Calculated properties

compound  space group  theory  K0 [GPa]
Hf3TiB8O20  P1  r2SCAN  231
monoclinic Cr₃Nb₉S₁₆  C2/m, no. 12  r2SCAN  96
RaTe  P63/mmc  r²SCAN+rVV10  29
triclinic Hf₆Zr₄SnO₂₁  P1̄, no. 2  r2SCAN  168
tetragonal NiPd₅  P4/mmm, no. 123  r2SCAN  184
Ni3GaSi5  Imm2  PBEsol  157
orthorhombic TiRe₂B₄  Immm, no. 71  r2SCAN  329
Hf2TiTa5Au2  Pmma  r2SCAN  168
triclinic Sc₅Te₄Se₄  P1, no. 1  r²SCAN+rVV10  45
tetragonal MgP₂  P4₁2₁2, no. 92  r2SCAN  58
monoclinic AgNiO₂  Cm, no. 8  r2SCAN  116
hexagonal TiMoN₂  P6₃/mmc, no. 194  r2SCAN  322